Calculated properties

Compound	System	Theory	Result
the reaction cyclo[CH2CH2CH2CH2CH2]* → cyclo[CH2CH2CH2CH2CH]* + H* on Si-terminated HfSi(210) (axes b < c < a)	-	rev-vdW-DF2	r(C···H) of the scissile bond in the transition structure 1.70 angstrom; absolute value of the transition-state imaginary frequency, frozen slab 857 cm^-1; net Bader charge on the adsorbate in the activated complex -0.61 e; ΔZPE‡ (forward) -0.20 eV
conversion of surface-bound cyclo[CH₂CH₂CHCHCH₂CHCHCH] to cyclo[CCH₂CH₂CHCHCHCH₂CH] by O adatoms, with OH* as co-product, on Ir(100)	-	rev-vdW-DF2	r(C···H) of the scissile bond in the transition structure 1.35 angstrom; transition-state H–O distance for the bond being formed 1.24 angstrom; absolute value of the transition-state imaginary frequency, frozen slab 1437 cm^-1; net Bader charge on the adsorbate in the activated complex -0.72 e; ΔZPE‡ (forward) -0.15 eV
chd(ads) → cyclo[CH₂CHCHCHCHCH](ads) + H(ads) on CH₂CHCH₂-precovered Ru(0001) (2.9 CH₂CHCH₂ per nm²)	1.02 nm² cell, chd: 1,3-cyclohexadiene	rev-vdW-DF2	r(C···H) of the scissile bond in the transition structure 1.43 angstrom; absolute value of the transition-state imaginary frequency, frozen slab 720 cm^-1; net Bader charge on the adsorbate in the activated complex -0.48 e; ΔZPE‡ (forward) -0.11 eV
surface reaction Rh(hfac)(CO)₂* -> Rh(CF₃C(O)CC(CF₃)O)(CO)₂* + H* over the (211) facet of Rh precovered with 5.6 NH per nm²	1.78 nm² cell, hfac: hexafluoroacetylacetonate	rev-vdW-DF2	r(C···H) of the scissile bond in the transition structure 1.65 angstrom; absolute value of the transition-state imaginary frequency, frozen slab 734 cm^-1; net Bader charge on the adsorbate in the activated complex -1.17 e; ΔZPE‡ (forward) -0.17 eV